{"formula": "Al3N6Sc2Y", "sg": "Cm", "xc": "PW91", "calculated bandgap [eV]": 0.89}